When a neutral aluminum antisite on the titanium site (AlTi) in AlTi$_{2}$C (R$\bar{3}$m, no. 166) (28-site supercell) is calculated with optPBE-vdW, the average DOS within approximately ±0.4 eV of the Fermi level is 0.459 states/eV per atom.
We ran SevenNet-0 (machine-learned potential) on CsTiSe2 (C2/c) and found that its ΔH$_{f}$ is -1.34 eV atom⁻¹.
When CuNiSr$_{2}$As$_{2}$ (P$\bar{6}$m2, no. 187) is calculated with r2SCAN+SOC (remark: doubtful), the average DOS within approximately ±0.4 eV of the Fermi level is 0.374 states/eV per atom.
When CrWB (Immm, no. 71) is calculated with r²SCAN, the mean atomic volume is 10.8 A^3/atom.